First-principles data

amorphous Al2O3 with 7.2 OH per nm², surface O atom (bonded to 2 Al, and to N of the adsorbate; 2.4 Å below the adsorbate-free surface's top heavy atom) beside intact adsorbed NH, coverage 0.90 per nm² | r2SCAN ΔSCF on r2SCAN+rVV10 geometries (remark: one small patch, and a learned potential made the glass; the surface is metastable, as it has a lower form; at best metastable, as a reacted form is lower; a bond of the surface opens) | O 1s binding energy (referenced to the vacuum level of the adsorbate-free surface, calibrated to one measured line) 537.69 eV | O 1s chemical shift referenced to the substrate's own O 1s line 1.66 eV | O 1s BE shift from the substrate line (initial-state part only) 1.59 eV | relaxation contribution to the O 1s chemical shift with respect to the substrate peak 0.07 eV
hydroxylated α-cristobalite SiO$_2$(101) (single silanols, 4.9 OH/nm²), O atom (in C2H6GaO3; bonded to 2 O) of the adsorbed product of the step O-GaMe2* + O3 → O-GaMe(CH2-OOOH)* (earlier: GaMe3 binds at O-H and loses Me as CH4), surface concentration Γ = 0.61 nm⁻² | HSE06 ΔSCF on r2SCAN+rVV10 geometries (remark: its lab check passed, but had no case like this; the product may have lower forms; less sure, as electrons probably drifted into a level that the hole pulls down) | O 1s binding energy (referenced to the vacuum level of the adsorbate-free surface, calibrated to one measured line) 540.48 eV | O 1s chemical shift referenced to the substrate's own O 1s line 2.52 eV
hydroxylated monoclinic ZrO2(-111), with 4.5 bridging OH per nm², O atom (bonded to H and C; donating an H bond to O) of intact adsorbed acetic acid, coverage 0.75 per nm² | r2SCAN ΔSCF on r2SCAN+rVV10 geometries (remark: its lab check passed, but had no case like this; at best metastable, as a reacted form is lower; a bond of the surface opens) | O 1s binding energy (referenced to the vacuum level of the adsorbate-free surface, calibrated to one measured line) 537.62 eV | O 1s chemical shift referenced to the substrate's own O 1s line 2.96 eV | O 1s BE shift from the substrate line (initial-state part only) 1.38 eV | relaxation contribution to the O 1s chemical shift with respect to the substrate peak 1.58 eV
gaseous dimanganese decacarbonyl (Mn2(CO)10), O atom (bonded to C; one of 10 alike), in the isolated-molecule limit | PBEsol ΔSCF on r2SCAN+rVV10 geometries (remark: its lab check passed, but lacked some of these elements) | O 1s XPS binding energy on the vacuum scale with single-line experimental calibration 539.86 eV | O 1s BE shift from O with 2 bonded H neighbors in H$_2$O vapor -0.04 eV